SCAN predicts that WSnS2Se2 (P3m1) has a density of states within about 0.2 eV of the Fermi energy of 0.236 states/eV per atom.
r²SCAN predicts that Ti2Co3Ag2 (R3m) has a density of 8.000 g/cc, an average nearest-neighbor distance of 2.636 Å, a cell length a of 2.775 Å, a unit-cell parameter c of 45.58 Å and a mean bond length between the Ag site and its 12 nearest neighbours of 2.792 Å.
HSE predicts that Ta4FeIr3 (I4/mmm) (on the lattice of Hf4FeIr3) has a density of states within about 0.2 eV of the Fermi energy of 0.670 states/eV per atom, a spin polarization ratio near the Fermi energy of -4.10 % and a largest local magnetic moment (spin contribution) of 2.741 Bohr magnetons.
r²SCAN predicts that CsPbBr3 (Cmcm) (+1% uniaxial strain along [100]) has a computed bandgap of 3.10 eV.
evGW0@r²SCAN gives MgPtO3 (P6_322) a computed bandgap of 4.23 eV.
MACE-MPA-0 (machine-learned potential) gives Au4NiCd (P4/mmm) a cell volume per atom of 17.3 Å³/atom.
PBEsol+DMFT predicts that Ag2MoBr6 (R-3) (-0.5% uniaxial strain along [11-20]) has a max. long-lived d moment (PM state) of 2.176 Bohr magnetons and an instantaneous d-shell moment (maximum over sites) of 2.612 Bohr magnetons.
TM gives UGe3 (Pm-3m) a density of states within about 0.2 eV of the Fermi energy of 0.881 states/eV per atom and a mean Fermi speed of 3.425 10⁵ m/s.
MS0 predicts that WTaSiGe3 (C2) has a density of states within about 0.2 eV of the Fermi energy of 0.428 states/eV per atom.
r²SCAN+rVV10 gives 1T-NbS2 (+2.4% uniaxial strain along [1-100]) a density of states within about 0.2 eV of the Fermi energy of 0.616 states/eV per atom and a mean Fermi speed of 4.487 10⁵ m/s.
HSE06+D3 predicts that C28H24N2O4S4 (P-1) has a computed minimum direct band gap of 2.052 eV.
WC gives CsIBr2 (P6_3/mmc) a hole eff. mass (directional harmonic avg.) of 1.734 mₑ, an elastic constant C11 of 9.86 GPa, an elastic constant C12 of 7.19 GPa, an elastic constant C13 of 6.29 GPa and an elastic constant C33 of 9.47 GPa.
GGA-PBEsol gives In2GaN3 (P-4m2) a K_0 of 150 GPa.
r²SCAN+D3(BJ) predicts that C14H12N2S4 (P-1) has a cell volume per atom of 10.9 Å³/atom.
LC-ωPBE predicts that BaYO6I (P312) has a computed minimum direct band gap of 9.532 eV.
PBEsol+DMFT predicts that CuAgIrBr6 (R3) (+2.4% biaxial strain in the (0001) plane, other dimensions held) has a max. long-lived d moment (PM state) of 0.000 Bohr magnetons, an instantaneous d-shell moment (maximum over sites) of 0.088 Bohr magnetons and a quasiparticle mass renormalization of 1.000.